First-principles data

Calculations on Bi3AuCu (P21/m, no. 11) with DFT (r2SCAN) yield an average Cu-site bond length (9 nearest neighbors) of 2.830 Å.